Simulation summary

Task: estimate the r2SCAN result for As₂BaNiRu in I-4m2, no. 119.
Answer: electrons per atom (filled shells, As 4s) 1.7, band centre from the Fermi level (filled shells, As 4s) -11.85 eV, electrons per atom (filled shells, As 4p) 3.9 and band centre from the Fermi level (filled shells, As 4p) -4.08 eV

Task: estimate the r2SCAN result for Gd2Ni2Cu in Immm.
Answer: electrons per atom (filled shells, Cu 3d) 9.7 and band centre from the Fermi level (filled shells, Cu 3d) -3.15 eV

Q: What does r2SCAN give for Ca2Pd2ZnGa in Ibam?
A: The electrons per atom (filled shells, Ga 4p) is 2.5 and the band centre from the Fermi level (filled shells, Ga 4p) is -3.13 eV.

Task: estimate the r2SCAN result for Ti4GePN2 in P-6m2.
Answer: electrons per atom (filled shells, P 3p) 3.7, band centre from the Fermi level (filled shells, P 3p) -3.88 eV, electrons per atom (filled shells, N 2p) 4.1 and band centre from the Fermi level (filled shells, N 2p) -5.62 eV

Q: What does r2SCAN give for Zr4Al2S in C2/m?
A: The electrons per atom (filled shells, Zr 4d) is 3.1, the band centre from the Fermi level (filled shells, Zr 4d) is -1.74 eV, the electrons per atom (filled shells, Al 3p) is 2.4, the band centre from the Fermi level (filled shells, Al 3p) is -2.06 eV, the electrons per atom (filled shells, S 3p) is 4.3 and the band centre from the Fermi level (filled shells, S 3p) is -5.88 eV.

Q: What does r2SCAN give for Cu₃S₂Tl in C2/m, no. 12?
A: The electrons per atom (filled shells, Tl 6s) is 1.9, the band centre from the valence band top (filled shells, Tl 6s) is -5.57 eV, the electrons per atom (filled shells, Tl 6p) is 1.0, the electrons per atom (filled shells, Cu 3d) is 9.7, the band centre from the valence band top (filled shells, Cu 3d) is -2.69 eV and the electrons per atom (filled shells, S 3p) is 4.9.

Q: What does r2SCAN give for AgLa₃Sn₃ in C2/m, no. 12?
A: The electrons per atom (filled shells, La 5d) is 2.1, the band centre from the Fermi level (filled shells, La 5d) is -1.77 eV, the electrons per atom (filled shells, La 4f) is 0.1, the band centre from the Fermi level (filled shells, La 4f) is -1.43 eV, the electrons per atom (filled shells, Ag 4d) is 9.7 and the band centre from the Fermi level (filled shells, Ag 4d) is -5.18 eV.

Q: What does r2SCAN give for Sc3InO in Cm?
A: The electrons per atom (filled shells, Sc 3d) is 1.7, the band centre from the Fermi level (filled shells, Sc 3d) is -1.87 eV, the electrons per atom (filled shells, In 5s) is 1.2, the band centre from the Fermi level (filled shells, In 5s) is -6.00 eV, the electrons per atom (filled shells, In 5p) is 2.8 and the band centre from the Fermi level (filled shells, In 5p) is -2.05 eV.

Task: estimate the r2SCAN result for As₄Cu₂LaY in P4mm, no. 99.
Answer: electrons per atom (filled shells, As 4s) 1.6, band centre from the Fermi level (filled shells, As 4s) -10.89 eV, electrons per atom (filled shells, As 4p) 3.7 and band centre from the Fermi level (filled shells, As 4p) -3.06 eV

Q: What does r²SCAN+rVV10 give for C₂₀H₁₄N₄ in P-1, no. 2?
A: The electrons per atom (filled shells, C 2p) is 2.8, the band centre from the valence band top (filled shells, C 2p) is -5.16 eV, the electrons per atom (filled shells, H 1s) is 0.7, the band centre from the valence band top (filled shells, H 1s) is -6.42 eV, the electrons per atom (filled shells, N 2p) is 3.3 and the band centre from the valence band top (filled shells, N 2p) is -4.66 eV.

Q: What does r2SCAN give for Cl₂F₄HfK₂ in C2/m, no. 12?
A: The electrons per atom (filled shells, F 2p) is 5.6 and the band centre from the valence band top (filled shells, F 2p) is -2.25 eV.

Q: What does r2SCAN give for AgB₂Ba₂O₆ in C2/m, no. 12?
A: The electrons per atom (filled shells, Ag 4d) is 9.5, the band centre from the valence band top (filled shells, Ag 4d) is -3.66 eV, the electrons per atom (filled shells, Ba 5p) is 5.9, the band centre from the valence band top (filled shells, Ba 5p) is -11.16 eV, the electrons per atom (filled shells, B 2p) is 1.1 and the band centre from the valence band top (filled shells, B 2p) is -4.71 eV.

Task: estimate the r2SCAN result for AlPd₁₂Sn₃ in P4/mmm, no. 123.
Answer: electrons per atom (filled shells, Sn 5p) 2.4 and band centre from the Fermi level (filled shells, Sn 5p) -4.19 eV

Task: estimate the r2SCAN result for Ba₃H₂O₅Sc₂ in I4/mmm, no. 139.
Answer: electrons per atom (filled shells, Ba 5p) 5.9, band centre from the valence band top (filled shells, Ba 5p) -10.87 eV, electrons per atom (filled shells, Sc 3d) 1.3, band centre from the valence band top (filled shells, Sc 3d) -1.99 eV, electrons per atom (filled shells, O 2p) 5.2 and band centre from the valence band top (filled shells, O 2p) -1.51 eV

Q: What does r²SCAN+rVV10 give for Cl₃FPb₂ in C2/m, no. 12?
A: The electrons per atom (filled shells, F 2p) is 5.6 and the band centre from the valence band top (filled shells, F 2p) is -3.12 eV.

Q: What does r2SCAN give for CoHfLa in P4/nmm, no. 129?
A: The electrons per atom (filled shells, Co 3d) is 7.9 and the band centre from the Fermi level (filled shells, Co 3d) is -1.72 eV.

Q: What does r2SCAN give for Ga₃Ge₂IrLa₃ in P-62m, no. 189?
A: The electrons per atom (filled shells, Ge 4p) is 2.7 and the band centre from the Fermi level (filled shells, Ge 4p) is -2.23 eV.

Task: estimate the r2SCAN result for FeIrPdRh in P4mm, no. 99.
Answer: electrons per atom (filled shells, Fe 3d) 6.5, band centre from the Fermi level (filled shells, Fe 3d) -3.70 eV, electrons per atom (filled shells, Rh 4d) 8.2, band centre from the Fermi level (filled shells, Rh 4d) -2.80 eV, electrons per atom (filled shells, Ir 5d) 7.9 and band centre from the Fermi level (filled shells, Ir 5d) -3.72 eV

Task: estimate the r2SCAN result for CFe₂Nd₂Si₂ in C2/m, no. 12.
Answer: electrons per atom (filled shells, Nd 5d) 2.2, electrons per atom (filled shells, Fe 3d) 6.8, band centre from the Fermi level (filled shells, Fe 3d) -2.43 eV, electrons per atom (filled shells, Si 3p) 3.0, band centre from the Fermi level (filled shells, Si 3p) -2.83 eV and electrons per atom (filled shells, C 2p) 3.2

Q: What does r²SCAN+U give for MnO₈P₂Ti in P2₁/m, no. 11?
A: The electrons per atom (filled shells, Mn 3d) is 5.1, the band centre from the valence band top (filled shells, Mn 3d) is -2.19 eV, the electrons per atom (filled shells, Ti 3d) is 1.9, the band centre from the valence band top (filled shells, Ti 3d) is -5.01 eV, the electrons per atom (filled shells, P 3p) is 1.0 and the band centre from the valence band top (filled shells, P 3p) is -6.54 eV.

Task: estimate the r2SCAN result for Ir₃Mn in Pmmm, no. 47.
Answer: electrons per atom (filled shells, Mn 3d) 5.6, band centre from the Fermi level (filled shells, Mn 3d) -3.07 eV, electrons per atom (filled shells, Ir 5d) 7.9 and band centre from the Fermi level (filled shells, Ir 5d) -3.75 eV

Q: What does r²SCAN+rVV10 give for Cs₂Hf₂MgTe₆ in C2/m, no. 12?
A: The electrons per atom (filled shells, Cs 5p) is 6.0, the band centre from the valence band top (filled shells, Cs 5p) is -9.29 eV, the electrons per atom (filled shells, Hf 5d) is 2.7, the electrons per atom (filled shells, Te 5s) is 1.8, the band centre from the valence band top (filled shells, Te 5s) is -10.81 eV and the electrons per atom (filled shells, Te 5p) is 4.8.

Task: estimate the r2SCAN result for Ag₆SnZn in Amm2, no. 38.
Answer: electrons per atom (filled shells, Ag 4d) 9.9, band centre from the Fermi level (filled shells, Ag 4d) -5.10 eV, electrons per atom (filled shells, Zn 3d) 10, band centre from the Fermi level (filled shells, Zn 3d) -7.78 eV, electrons per atom (filled shells, Sn 5s) 1.7 and band centre from the Fermi level (filled shells, Sn 5s) -7.69 eV

Q: What does r2SCAN give for Eu4MgTi3O12 in P-1?
A: The electrons per atom (filled shells, Eu 5d) is 1.0, the band centre from the Fermi level (filled shells, Eu 5d) is -4.69 eV, the electrons per atom (filled shells, Eu 4f) is 6.5, the band centre from the Fermi level (filled shells, Eu 4f) is -0.72 eV, the electrons per atom (filled shells, Ti 3d) is 1.9 and the band centre from the Fermi level (filled shells, Ti 3d) is -5.30 eV.

Task: estimate the r²SCAN+rVV10 result for Rb₂C₆O₄Br₂·2H₂O in P2₁/c, no. 14.
Answer: electrons per atom (filled shells, O 2p) 4.8, band centre from the valence band top (filled shells, O 2p) -4.06 eV, electrons per atom (filled shells, Br 4p) 5.0 and band centre from the valence band top (filled shells, Br 4p) -2.87 eV

Q: What does r2SCAN give for Nb₅Sb₂Ti in P-4m2, no. 115?
A: The electrons per atom (filled shells, Ti 3d) is 2.9, the band centre from the Fermi level (filled shells, Ti 3d) is -1.30 eV, the electrons per atom (filled shells, Nb 4d) is 4.4, the band centre from the Fermi level (filled shells, Nb 4d) is -1.84 eV, the electrons per atom (filled shells, Sb 5s) is 1.4 and the band centre from the Fermi level (filled shells, Sb 5s) is -10.55 eV.

Task: estimate the r²SCAN+rVV10 result for CaAsI in P21/m.
Answer: electrons per atom (filled shells, As 4s) 1.8, band centre from the Fermi level (filled shells, As 4s) -10.63 eV, electrons per atom (filled shells, As 4p) 3.8, band centre from the Fermi level (filled shells, As 4p) -2.78 eV, electrons per atom (filled shells, I 5p) 5.7 and band centre from the Fermi level (filled shells, I 5p) -3.49 eV

Q: What does r2SCAN give for Ag₃RhY₄ in P4/mmm, no. 123?
A: The electrons per atom (filled shells, Y 4d) is 2.1, the band centre from the Fermi level (filled shells, Y 4d) is -2.02 eV, the electrons per atom (filled shells, Rh 4d) is 8.4, the band centre from the Fermi level (filled shells, Rh 4d) is -2.36 eV, the electrons per atom (filled shells, Ag 4d) is 9.7 and the band centre from the Fermi level (filled shells, Ag 4d) is -5.28 eV.

Q: What does r²SCAN+U+rVV10 give for (NH₄)₂Ni(SO₄)₂·6H₂O in P2₁/c, no. 14?
A: The electrons per atom (filled shells, S 3p) is 1.2, the band centre from the valence band top (filled shells, S 3p) is -5.99 eV, the electrons per atom (filled shells, O 2p) is 5.0 and the band centre from the valence band top (filled shells, O 2p) is -3.31 eV.

Q: What does r²SCAN+rVV10 give for CN₂Y₆ in C2/m, no. 12?
A: The electrons per atom (filled shells, Y 4d) is 1.8, the band centre from the Fermi level (filled shells, Y 4d) is -1.94 eV, the electrons per atom (filled shells, C 2p) is 3.3, the band centre from the Fermi level (filled shells, C 2p) is -2.08 eV, the electrons per atom (filled shells, N 2p) is 4.1 and the band centre from the Fermi level (filled shells, N 2p) is -3.67 eV.

Q: What does r2SCAN give for InN₂Zr₄ in Cmcm, no. 63?
A: The electrons per atom (filled shells, Zr 4d) is 2.8, the band centre from the Fermi level (filled shells, Zr 4d) is -2.55 eV, the electrons per atom (filled shells, In 5s) is 1.1, the band centre from the Fermi level (filled shells, In 5s) is -6.45 eV, the electrons per atom (filled shells, In 5p) is 2.4 and the band centre from the Fermi level (filled shells, In 5p) is -2.40 eV.

Task: estimate the r2SCAN result for SbTiV in Pmmn, no. 59.
Answer: electrons per atom (filled shells, Sb 5p) 3.8 and band centre from the Fermi level (filled shells, Sb 5p) -4.07 eV